{"formula": "Fr2FeTe2", "sg": "Ibam", "xc": "r²SCAN+rVV10", "mean spins with what they induce (Fe) [μB]": 4}
{"formula": "VNiRuGe", "sg": "I-4m2", "xc": "DFT (r2SCAN)", "mean spins with what they induce (V) [μB]": 0.95}
{"formula": "CoS₆F₂", "sg": "P-1", "xc": "r²SCAN+rVV10", "mean spins with what they induce (Co) [μB]": 3}
{"formula": "V₆FeCo", "sg": "P4/mmm", "xc": "DFT (r2SCAN)", "mean spins with what they induce (Fe) [μB]": 1.56, "mean spins with what they induce (Co) [μB]": 0.49}
{"formula": "cobalt dititanate", "sg": "C2/c", "xc": "r²SCAN+U", "mean spins with what they induce (Co) [μB]": 3}
{"formula": "CaMn₂P₂", "sg": "P-3m1", "xc": "DFT (r2SCAN)", "mean spins with what they induce (Mn) [μB]": 4.42}
{"formula": "TlBiVCl₆", "sg": "P-31c", "xc": "r²SCAN+U+rVV10", "mean spins with what they induce (V) [μB]": 3}
{"formula": "praseodymium cuprate", "sg": "Cmce", "xc": "DFT (r2SCAN)", "mean spins with what they induce (Cu) [μB]": 0.65}